We ran HSE06 on r2SCAN geometries on an In atom (bonded to 5 O; 3.04 Å from the defect) at interstitial H (charge +1; as a hydroxyl; nearest metals Zn at 2.3 Å, In at 2.6 Å, In at 2.6 Å, In at 2.6 Å and In at 3.0 Å) in amorphous In-Ga-Zn-O (In:Ga:Zn = 3:1:1) (remark: such values missed their lab check, which had only other elements; a learned potential made the glass; the structure isn't a minimum in HSE06; includes a lasting rearrangement of the glass) and found that its nuclear quadrupole interaction constant C_Q(¹¹⁵In) is -231 MHz.

When an In atom (bonded to 5 O; 2.00 Å from the defect) at an O vacancy (charge 0; the missing O was bonded to 3 In; nearest metals In at 1.6 Å, In at 1.7 Å, In at 2.0 Å and In at 3.8 Å) in amorphous In-Zn oxide (In:Zn = 5:1) is calculated with LAK on r2SCAN geometries (remark: such values missed their lab check, which had only other elements; a learned potential made the glass), the nuclear quadrupole interaction constant C_Q(¹¹⁵In) is -112 MHz.

When an In atom (bonded to 5 O and 1 H; to 5 O without the defect; 1.93 Å from the defect) at interstitial H (charge -1; as H on metal; nearest metals In at 1.8 Å, In at 1.9 Å, Ga at 2.9 Å, Ga at 3.0 Å and Ga at 3.1 Å) in amorphous In-Ga-Zn-O (In:Ga:Zn = 3:2:1) is calculated with DFT (r2SCAN) (remark: such values missed their lab check, which had only other elements; a learned potential made the glass; usually not the lowest form at this charge; includes a lasting rearrangement of the glass), the nuclear quadrupole interaction constant C_Q(¹¹⁵In) is 200 MHz and the quadrupolar asymmetry parameter η_Q is 0.18.

When an In atom (neighbours O at 2.01, 2.13, 2.14, 2.18 and 2.53 Å; nearest metal Ga at 3.06 Å; 3.88 Å from the defect) at an O vacancy (charge +2; the missing O was bonded to 2 In and 2 Ga; nearest metals In at 2.0 Å, Ga at 2.3 Å, Ga at 2.4 Å, In at 2.5 Å and In at 3.5 Å) in amorphous indium gallium oxide with an atomic In:Ga ratio of 1:2 is calculated with HSE06 on r2SCAN geometries (remark: such values missed their lab check, which had only other elements; a learned potential made the glass), the nuclear quadrupole interaction constant C_Q(¹¹⁵In) is -380 MHz and the quadrupolar asymmetry parameter η_Q is 0.32.

When an In atom (bonded to 6 O; 3.92 Å from the defect) at an O vacancy holding two H (charge +2; as one H on metal and a hydroxyl; the missing O was bonded to 4 Zn; nearest metals Zn at 1.9 Å, Zn at 1.9 Å, Zn at 2.0 Å, Zn at 2.0 Å and Ga at 3.6 Å) in amorphous In-Ga-Zn-O (In:Ga:Zn = 5:1:6) is calculated with DFT (r2SCAN) (remark: such values missed their lab check, which had only other elements; a learned potential made the glass), the nuclear quadrupole interaction constant C_Q(¹¹⁵In) is 228 MHz and the quadrupolar asymmetry parameter η_Q is 0.79.

When an In atom (bonded to 5 O at 2.07 to 2.21 Å) in amorphous indium gallium oxide with an atomic In:Ga ratio of 3:1 (defect-free, quenched sample 5) is calculated with LAK on r2SCAN geometries (remark: such values missed their lab check, which had only other elements; a learned potential made the glass; the sign means little, as η is near 1), the nuclear quadrupole interaction constant C_Q(¹¹⁵In) is -230 MHz.

When an In atom (bonded to 6 O; 3.25 Å from the defect) at an O vacancy (charge +2; the missing O was bonded to 2 In and 2 Zn; nearest metals In at 2.1 Å, Zn at 2.4 Å, In at 2.6 Å, Zn at 2.8 Å and Zn at 2.8 Å) in amorphous In-Ga-Zn-O (In:Ga:Zn = 5:1:3) is calculated with HSE06 on r2SCAN geometries (remark: such values missed their lab check, which had only other elements; a learned potential made the glass; includes a lasting rearrangement of the glass), the nuclear quadrupole interaction constant C_Q(¹¹⁵In) is -185 MHz.

We ran LAK on r2SCAN geometries on an In atom (bonded to 5 O; 3.46 Å from the defect) at an O vacancy with one H 2.2 Å away (charge -1; as H on metal; the missing O was bonded to 1 In, 1 Ga and 1 Zn; the metals nearest to the vacant site are In at 1.6 Å, Ga at 1.7 Å, Zn at 2.5 Å, Zn at 2.7 Å and Ga at 3.7 Å) in amorphous InGaZnO4 (remark: such values missed their lab check, which had only other elements; a learned potential made the glass; metals trap two of the electrons, and in HSE06 such forms are almost never as stable as charge +1) and found that its nuclear quadrupole interaction constant C_Q(¹¹⁵In) is 190 MHz.

We ran HSE06 on r2SCAN geometries on an In atom (bonded to 5 O; to 6 O without the defect; 3.73 Å from the defect) at an O vacancy (charge +2; the missing O was bonded to 2 In and 1 Ga; nearest metals Ga at 2.0 Å, In at 2.3 Å, In at 2.6 Å, Ga at 2.9 Å and Ga at 3.7 Å) in amorphous indium gallium oxide with an atomic In:Ga ratio of 2:1 (remark: such values missed their lab check, which had only other elements; a learned potential made the glass) and found that its nuclear quadrupole interaction constant C_Q(¹¹⁵In) is 304 MHz.

We ran HSE06 on r2SCAN geometries on an In atom (neighbours O at 2.02, 2.03, 2.18, 2.22 and 2.28 Å; nearest metal In at 3.23 Å; 2.66 Å from the defect) at interstitial H (charge +1; as a hydroxyl; nearest metals Zn at 2.4 Å, In at 2.7 Å, In at 2.7 Å, Zn at 2.9 Å and Zn at 3.0 Å) in amorphous In-Ga-Zn-O (In:Ga:Zn = 2:1:3) (remark: such values missed their lab check, which had only other elements; a learned potential made the glass; the sign means little, as η is near 1) and found that its nuclear quadrupole interaction constant C_Q(¹¹⁵In) is -252 MHz and its quadrupolar asymmetry parameter η_Q is 0.93.

When an In atom (bonded to 6 O at 2.10 to 2.27 Å) in amorphous In-Ga-Zn-O (In:Ga:Zn = 2:1:2) (defect-free, quenched sample 5) is calculated with LAK on r2SCAN geometries (remark: such values missed their lab check, which had only other elements; a learned potential made the glass), the nuclear quadrupole interaction constant C_Q(¹¹⁵In) is 179 MHz.

When an In atom (bonded to 5 O; 3.73 Å from the defect) at an O vacancy holding two H (charge 0; as two H on metals; the missing O was bonded to 2 In and 1 Ga; nearest metals Ga at 1.7 Å, In at 2.2 Å, In at 2.2 Å, In at 3.6 Å and Ga at 3.7 Å) in amorphous In-Ga oxide (In:Ga = 1:1) is calculated with LAK on r2SCAN geometries (remark: such values missed their lab check, which had only other elements; a learned potential made the glass; the sign means little, as η is near 1), the nuclear quadrupole interaction constant C_Q(¹¹⁵In) is 227 MHz.